Calculated properties

According to r2SCAN+rVV10, the reaction O-H* + Ta(NMe2)5 → O-Ta(NMe2)4* + HNMe2 (first ligand exchange) on wurtzite-phase ZnO(0001) ALD starting surface with 5.6 bridging hydroxyls (OH) per nm² (1.08 nm² cell) (remark: this method missed its lab check on barriers; the path ends above the lowest product, and the step's own rise may be far lower; the polar slab has an unscreened field) has a max(Ej − Ei) over all states i and later states j of the reaction path, including the desorbed state of 1.26 eV.

According to r²SCAN, interstitial molecular O2 in amorphous gallium zinc oxide (Ga:Zn = 1:1) (remark: a learned potential made the glass; not checked against measurements, and a related check on crystals missed) has a standard deviation σ of the (0/-2) transition energy level over sites adjoining voids of 0.11 eV, a standard deviation σ of the (0/-1) transition energy level over sites adjoining voids of 0.23 eV and a standard deviation σ of the (-1/-2) transition energy level over sites adjoining voids of 0.28 eV.

According to HSE06, Ti on Si's site near the interface of Si4O5N2 on Si(001) (1.5 Å into the amorphous Si4O5N2 from interface 2, at a site bonded to 1 N + 3 O, Fermi level at the VBM of Si, against hcp Ti and Si) (remark: one site in one model; a hybrid's energy for a metal is a doubtful reference; not checked against measurements) has an E_form(q = 0) of -0.17 eV and an E_form(q = -1) of 1.75 eV.

At the DD-PBE0 on HSE06 geometries level, N on O's site next to Si on Zr's site in monoclinic ZrO2 (space group P21/c) (charge 0, spin 1/2, on the O site with 4 Zr at a mean 2.21 Å, about C1 symmetry, nucleus: O with 1 Si at 1.65 Å and 2 Zr at 2.09 to 2.19 Å, 2.66 Å from the atom with the most spin) (remark: this charge is never the stable one) shows an a_iso(¹⁷O) of -6.46 MHz, an A_dip(¹⁷O) (A∥ = A_iso + 2A_dip) of -3.64 MHz, a nuclear quadrupole coupling constant of ¹⁷O of -2.45 MHz and an integrated spin magnetization in the atom's Voronoi volume of 0.020 electrons.

At the r²SCAN level, Cd1 Se1 (space group F-43m, No. 216) (in shear on (111) along [11-2], other stresses relaxed) shows a strain normal to the shear plane at 42% shear strain of -3.8 %, a strain normal to the shear plane at 45.5% shear strain of -4.2 %, a strain normal to the shear plane at 47.2% shear strain of -4.4 % and a strain normal to the shear plane at 49% shear strain of -4.6 %.

According to LAK on r2SCAN geometries, a Zn atom (bonded to 4 O at 1.94 to 2.08 Å) (the higher in coupling of 2 such) in amorphous In-Ga-Zn-O (In:Ga:Zn = 1:2:1) (defect-free, quenched sample 7) (remark: such values missed their lab check; a learned potential made the glass; the sign means little, as η is near 1) has a ⁶⁷Zn quadrupole coupling constant (C_Q) of 22.7 MHz.

At the LAK on r2SCAN geometries level, an O atom (bonded to 2 In and 1 Ga; 3.94 Å from the defect) at interstitial H (charge +1; as a hydroxyl; nearest metals Ga at 2.5 Å, In at 2.7 Å, In at 2.7 Å, Ga at 2.8 Å and In at 3.1 Å) in amorphous oxide of In and Ga in the atomic ratio 1:1 (remark: such values missed their lab check; a learned potential made the glass; the sign means little, as η is near 1) shows a NQCC C_Q for ¹⁷O of 2.83 MHz.

At the HSE06 level, Na on Ga's site in beta-Ga2O3 (space group C2/m) (on the Ga site with 6 O neighbours at a mean 2.00 Å, net spin 1 μB at charge -1 and 0 μB at charge -2) (remark: the host also self-traps holes; such energies were too low in their lab check) shows a vertical photoluminescence energy for hole capture at charge -2 of 0.49 eV and a vertical absorption energy for exciting a valence band electron to the defect at charge -1 of 2.72 eV.

At the RPBE//r2SCAN+rVV10 level, the reaction N-Si(SiCl3)Cl2* + NH2 → N-Si(SiCl3)Cl(NH2)* + Cl (ligand's substitution by a radical; following N-H* + Si2Cl6 → N-Si(SiCl3)Cl2* + HCl; the grafted Si is bonded to one NH of the surface; SiCl3 = trichlorosilyl) on β-Si3N4(0001) terminated with 6.0 NH2 and 6.0 NH groups per nm² (1.50 nm² cell) (remark: not checked against measurements; a barrierless path may exist; a state is metallic, and so sensitive to the k-mesh) shows a reverse activation barrier, highest minimum-to-saddle-point rise of 1.50 eV and an overall barrier Eb (biggest climb from any state to a downstream state, up to and including desorption) of 0.97 eV.

At the DD-PBE0 on HSE06 geometries level, a Sn–Y defect pair (SnHf–YHf) in monoclinic HfO2 (space group P21/c, No. 14) (charge 0, spin 1/2, about C1 symmetry) shows a total spin population on the Hf atoms of -0.02 electrons, a total spin population on the O atoms of 1.02 electrons, a total spin population on the Sn atoms of -0.01 electrons and a total spin population on the Y atoms of 0.01 electrons.

At the binary-encounter-Bethe (BEB) theory on G0W0 levels//ωB97X-D3(BJ) level, gaseous Sn(NEtMe)3 (name: tris(ethylmethylamido)tin) (remark: not checked against measurements) shows a total electron-impact ionization cross section at 50 eV of 38.5 Å², a total electron-impact ionization cross section at 70 eV of 40.2 Å², a total electron-impact ionization cross section at 100 eV of 38.6 Å², a total electron-impact ionization cross section at 200 eV of 30.1 Å², a total electron-impact ionization cross section at 500 eV of 17.4 Å² and a total electron-impact ionization cross section at 1000 eV of 10.5 Å².

According to BEEF-vdW + harmonic transition-state theory on rescaled rev-vdW-DF2 geometries and vibrations, outward N diffusion at Mo(111) (the most weakly bound atom of an adsorbed layer of 9.7 N atoms/nm² (5 per cell), with the others left on the surface, from its most stable site 2.15 to 4.3 Å deep to that up to 2.15 Å deep) (remark: not checked against measurements; the layer reconstructs the surface, and other reconstructions may be lower; a whole plane shifted sideways, so it may depend on the slab's size; the saddle leads to a state with another adatom moved) has a log10 of the rate coefficient in 1/s at 200 °C of 3.7, a log10 of the rate coefficient in 1/s at 300 °C of 5.4 and a log10 of the rate coefficient in 1/s at 400 °C of 6.5.